DFT results

amorphous InGaZnO4 of low density (5.53 g/cm³), Zn atom (bonded to 5 O; 3.47 Å from the defect) at an O vacancy holding two H (charge +2; as one H on metal and a hydroxyl; the missing O was bonded to 2 In and 1 Zn; nearest metals In at 2.1 Å, In at 2.1 Å, Zn at 2.6 Å, Zn at 3.6 Å and Zn at 3.6 Å) | DFT-r2SCAN (remark: not checked against measurements; a learned potential made the glass; without the cell's charged background, about 0.2 eV higher per unit of positive charge; with the core hole its sign may differ) | ΔE_B(Zn 1s, initial state) with respect to the pristine-film Zn average 0.24 eV | initial-state Zn 1s core-level shift (CLS) from the same atom's binding energy in the pristine structure 0.24 eV
amorphous In-Zn-O with In:Zn = 1:3, Zn atom (bonded to 4 O; 3.68 Å from the defect) at an O vacancy holding one H (charge +1; as H on metal; the missing O was bonded to 1 In and 3 Zn; nearest metals Zn at 1.7 Å, In at 2.1 Å, Zn at 2.2 Å, Zn at 2.5 Å and Zn at 3.1 Å) | DFT-r2SCAN (remark: not checked against measurements; a learned potential made the glass; without the cell's charged background, about 0.2 eV higher per unit of positive charge; with the core hole its sign may differ) | ΔE_B(Zn 1s, initial state) with respect to the pristine-film Zn average 0.21 eV | initial-state Zn 1s core-level shift (CLS) from the same atom's binding energy in the pristine structure -0.09 eV
amorphous In-Zn-O with In:Zn = 1:1, Zn atom (neighbours O at 1.88, 1.90, 1.93 and 2.30 Å; nearest metal In at 3.01 Å), non-defective cell, melt-quench realization 2 | DFT-r2SCAN (remark: not checked against measurements; a learned potential made the glass) | ΔE_B(Zn 1s, initial state) with respect to the pristine-film Zn average 0.35 eV
amorphous In-Ga-Zn oxide (In:Ga:Zn = 1:1:4), Zn atom (bonded to 5 O; 3.85 Å from the defect) at an O vacancy holding one H (charge +1; as H on metal; the missing O was bonded to 2 Ga and 1 Zn; nearest metals Zn at 1.9 Å, Ga at 1.9 Å, Ga at 1.9 Å, Ga at 3.2 Å and Ga at 3.4 Å) | DFT-r2SCAN (remark: not checked against measurements; a learned potential made the glass; without the cell's charged background, about 0.2 eV higher per unit of positive charge; with the core hole its sign may differ) | ΔE_B(Zn 1s, initial state) with respect to the pristine-film Zn average -0.58 eV | initial-state Zn 1s core-level shift (CLS) from the same atom's binding energy in the pristine structure 0.00 eV